r2SCAN with HSE06's shift gives SiSe glass (atomic ratio Si:Se = 35:65) (remark: a learned potential made the glass) a refractive index n at λ = 1550 nm of 2.153.
r2SCAN with HSE06's shift predicts that Al–Y–Hf–O glass (23 at.% Al, 11.3 at.% Y, 4.7 at.% Hf and 60.9 at.% O) (remark: a learned potential made the glass) has a calculated Tauc gap of 5.89 eV and a refractive index n at λ = 633 nm of 1.821.
r2SCAN+D3 gives amorphous As27Ge18Ga10Te45 (remark: a learned potential made the glass) a ΔE_f of 0.00296 eV/atom.
DFT-r2SCAN predicts that Al–Zr–Pb–Ta–O glass (23 at.% Al, 7.7 at.% Zr, 5 at.% Pb, 2.7 at.% Ta and 61.6 at.% O) (remark: a learned potential made the glass) has a static k value of 13.3.
r2SCAN with HSE06's shift gives Si–La–P–O glass (17.2 at.% Si, 11.7 at.% La, 5.5 at.% P and 65.6 at.% O) (remark: a learned potential made the glass) a refractive index n at λ = 633 nm of 1.703.
DFT-r2SCAN gives Ge–Pb–O glass (28.6 at.% Ge, 7.1 at.% Pb and 64.3 at.% O) (remark: a learned potential made the glass) a static k value of 9.12.
r2SCAN+rVV10 predicts that Al–Hf–La–O glass (14.9 at.% Al, 14.1 at.% Hf, 8.2 at.% La and 62.8 at.% O) (remark: a learned potential made the glass) has a gravimetric density of 6.621 g/cc, an elastic modulus of 127 GPa, an average cation coordination number of 5.83, a mean bond length of 2.123 Å and an energy of formation of -3.57 eV/atom.
r2SCAN with HSE06's shift predicts that Hf–La–O glass (21.7 at.% Hf, 13.9 at.% La and 64.3 at.% O) (remark: a learned potential made the glass) has a calculated Tauc gap of 5.47 eV and a refractive index n at λ = 633 nm of 2.073.
a learned potential gives Al–Y–Ta–Si–O glass (20.4 at.% Al, 7.8 at.% Y, 5.6 at.% Ta, 3.3 at.% Si and 62.9 at.% O) a specific mass of 4.385 g/cc, an atomic density of 78.83 atoms/nm³ and an average cation coordination number of 5.058.
r2SCAN+rVV10 predicts that Si–Al–O–N glass (21.5 at.% Si, 19.8 at.% Al, 30.5 at.% O and 28.2 at.% N) (remark: a learned potential made the glass) has a gravimetric density of 2.958 g/cc, an elastic modulus of 178 GPa, an average cation coordination number of 4.18, a mean bond length of 1.780 Å and an energy of formation of -2.10 eV/atom.
r2SCAN with HSE06's shift predicts that Al–Zn–Sn–O glass (15.4 at.% Al, 13.8 at.% Zn, 11.3 at.% Sn and 59.5 at.% O) (remark: a learned potential made the glass) has a calculated Tauc gap of 3.08 eV and a refractive index n at λ = 633 nm of 1.899.
r2SCAN with HSE06's shift predicts that Sn–Zn–Si–O glass (15.3 at.% Sn, 14.9 at.% Zn, 8 at.% Si and 61.7 at.% O) (remark: a learned potential made the glass) has a refractive index n at λ = 633 nm of 1.910.
r2SCAN with HSE06's shift predicts that Hf–Y–Si–O glass (22.8 at.% Hf, 7.3 at.% Y, 4.5 at.% Si and 65.5 at.% O) (remark: a learned potential made the glass) has a calculated Tauc gap of 5.63 eV and a refractive index n at λ = 633 nm of 1.998.
r2SCAN+rVV10 gives Ta–Si–Zr–O glass (22 at.% Ta, 4.5 at.% Si, 3.3 at.% Zr and 70.3 at.% O) (remark: a learned potential made the glass) a gravimetric density of 6.517 g/cc, an elastic modulus of 89.1 GPa, an average cation coordination number of 5.42, a mean bond length of 1.932 Å and an energy of formation of -3.06 eV/atom.
r2SCAN+rVV10 gives Al–Nb–Hf–Ti–O glass (13.4 at.% Al, 7.9 at.% Nb, 7.2 at.% Hf, 5.8 at.% Ti and 65.8 at.% O) (remark: a learned potential made the glass) a gravimetric density of 5.311 g/cc, an elastic modulus of 138 GPa, an average cation coordination number of 5.56, a mean bond length of 1.958 Å and an energy of formation of -3.24 eV/atom.
r2SCAN with HSE06's shift predicts that Hf–Si–O glass (22 at.% Hf, 11.3 at.% Si and 66.7 at.% O) (remark: a learned potential made the glass) has a calculated Tauc gap of 5.78 eV and a refractive index n at λ = 633 nm of 1.885.
DFT-r2SCAN predicts that amorphous Al35B27Si26Y12 oxide (remark: a learned potential made the glass) has a static k value of 6.92.
r2SCAN with HSE06's shift gives amorphous Al74Mg18Hf8 oxide (remark: a learned potential made the glass) a calculated Tauc gap of 5.70 eV and a refractive index n at λ = 633 nm of 1.716.
DFT-r2SCAN predicts that Si–Al–B–O–N glass (22 at.% Si, 12.2 at.% Al, 6.5 at.% B, 33.2 at.% O and 26 at.% N) (remark: a learned potential made the glass) has a static k value of 6.50.
DFT-r2SCAN predicts that AsSeS glass (atomic ratio As:Se:S = 36:32:32) (remark: a learned potential made the glass) has a static k value of 9.30.
r2SCAN+rVV10 gives Hf–Si–Al–O glass (26.7 at.% Hf, 4.4 at.% Si, 2.7 at.% Al and 66.2 at.% O) (remark: a learned potential made the glass) a gravimetric density of 8.080 g/cc, an elastic modulus of 123 GPa, an average cation coordination number of 5.89, a mean bond length of 2.047 Å and an energy of formation of -3.56 eV/atom.
r2SCAN+rVV10 gives Si–Ta–Hf–O glass (11.7 at.% Si, 10.7 at.% Ta, 9.1 at.% Hf and 68.5 at.% O) (remark: a learned potential made the glass) a gravimetric density of 5.833 g/cc, an elastic modulus of 80.8 GPa, an average cation coordination number of 4.98, a mean bond length of 1.884 Å and an energy of formation of -3.16 eV/atom.
r2SCAN with HSE06's shift gives Si–Ca–O glass (21.3 at.% Si, 18.1 at.% Ca and 60.6 at.% O) (remark: a learned potential made the glass) a calculated Tauc gap of 6.41 eV and a refractive index n at λ = 633 nm of 1.626.
r2SCAN+rVV10 predicts that Si–Al–Ba–O glass (21.8 at.% Si, 8.9 at.% Al, 6.3 at.% Ba and 63.1 at.% O) (remark: a learned potential made the glass) has a gravimetric density of 3.075 g/cc, an elastic modulus of 68.4 GPa, an average cation coordination number of 4.67, a mean bond length of 2.007 Å and an energy of formation of -3.12 eV/atom.